| Crystal | Case | Functional | Length of the Si–N bond to the leaving group [angstrom] |
|---|---|---|---|
| fourth intermediate in the aqueous cleavage of the Si-N bond of Si(NH2)3-N(CH3)SiH3 (a cluster model of SiCN) by acid hydrolysis with H3O⁺ | 3 further explicit waters, etchant at 1 mol/L, associative path; at this point: adduct | B3LYP-D4/C-PCM | 1.802 |